DFT results

[r2SCAN meta-GGA] BaAlSi₅O₂N₇ in P1, calculated at 300 K: third- to second-order force ratio F3/F2 in percent at classical thermal displacements = 12, 4ph percentage of the scattering rate of heat-carrying modes = 12, tunnelling contribution as a percentage of thermal conductivity = 4